First-principles data

Task: estimate the PBEsol ΔSCF on r²SCAN+rVV10 geometries result for a C atom (in C8H20HfN2; bonded to 3 H and C; one of 4 alike) of the adsorbed product of the step O-H* + O-Hf(NEt2)3* → (O)2Hf(NEt2)2* + HNEt2 (earlier: Hf(NEt2)4 binds at O-H and loses NEt2 as HNEt2) on HfO2(-111) (monoclinic, hydroxylated, 2.3 terminal OH nm⁻² + 2.3 bridging OH nm⁻²) (at a coverage of 0.76/nm²) (remark: not checked against measurements; the product may have lower forms).
Answer: core-level C 1s binding-energy shift (relative to C bonded to 3 H and C in gaseous Hf(NEt2)4) -0.18 eV

Task: estimate the r²SCAN ΔSCF on r²SCAN+rVV10 geometries result for a C atom (in C4H9O2Sb; bonded to H, O and C) of the adsorbed product of the step O-Sb(OEt)2* + H → O-Sb(OEt)(OCHMe)* + H2 (earlier: Sb(OEt)3 binds at O-H and loses OEt as EtOH) on hydroxylated α-cristobalite SiO2(101) (single silanols, 4.9 OH/nm²) (at a coverage of 0.61/nm²) (remark: not checked against measurements; the product may have lower forms; less sure, as electrons probably drifted into a level that the hole pulls down; about the mean of a spin-split line).
Answer: core-level C 1s binding-energy shift (relative to C bonded to 2 H, O and C in gaseous Sb(OEt)3) -0.66 eV and final-state (screening) part of the C 1s shift (relative to C bonded to 2 H, O and C in gaseous Sb(OEt)3) -0.66 eV